With r²SCAN, we obtain for tetragonal Nb6MoRh (space group I4/mmm) a shortest Nb–Mo distance of 2.79 Å, a shortest Nb–Rh distance of 2.79 Å and a first-neighbor distance r(Nb–Nb) of 2.82 Å.

Calculations on cubic Fr2BiCuBr6 (space group Fm-3m) with r2SCAN+rVV10 yield a shortest Cu–Br distance of 2.63 Å, a shortest Bi–Br distance of 2.87 Å and a shortest Fr–Br distance of 3.89 Å.

Calculations on monoclinic Sr2Ca3Ga4 (space group P21/c) with r²SCAN yield a first-neighbor distance r(Ga–Ga) of 2.45 Å, a shortest Ca–Ga distance of 3.13 Å and a shortest Sr–Ga distance of 3.33 Å.

With r²SCAN, we obtain for tetragonal Li3RuH7 (space group P42/mnm) a shortest Ru–H distance of 1.62 Å and a shortest Li–H distance of 1.88 Å.

Calculations on tetragonal Ag2ScGaSe4 (space group I-4) with r2SCAN+rVV10 yield a shortest Ga–Se distance of 2.41 Å, a shortest Sc–Se distance of 2.57 Å and a shortest Ag–Se distance of 2.63 Å.

Calculations on orthorhombic VCoP2 (space group Pmc21) with r²SCAN yield a shortest Co–P distance of 2.20 Å and a shortest V–P distance of 2.35 Å.

Calculations on orthorhombic RbCuPaTe3 (space group Cmcm) with r2SCAN+rVV10 yield a shortest Cu–Te distance of 2.63 Å, a shortest Pa–Te distance of 3.05 Å and a shortest Rb–Te distance of 3.61 Å.

Calculations on orthorhombic Ba2AuGa3 (space group Fmmm) with r²SCAN yield a first-neighbor distance r(Ga–Ga) of 2.50 Å, a shortest Au–Ga distance of 2.64 Å and a shortest Ba–Au distance of 3.46 Å.

With r2SCAN+U, we obtain for monoclinic PbCd2MnO6 (space group P21/c) a shortest Mn–O distance of 1.91 Å, a shortest Pb–O distance of 2.15 Å and a shortest Cd–O distance of 2.25 Å.

Calculations on orthorhombic NpOsSi (space group Pnma) with r²SCAN yield a shortest Os–Si distance of 2.46 Å and a shortest Np–Os distance of 2.93 Å.

With r²SCAN, we obtain for trigonal BaRu(AsO4)2 (space group P-3) a shortest As–O distance of 1.66 Å, a shortest Ru–O distance of 1.98 Å and a shortest Ba–O distance of 2.94 Å.

With r²SCAN, we obtain for orthorhombic YCo4Si (space group Cmmm) a first-neighbor distance r(Co–Co) of 2.40 Å, a shortest Co–Si distance of 2.49 Å and a shortest Y–Co distance of 2.79 Å.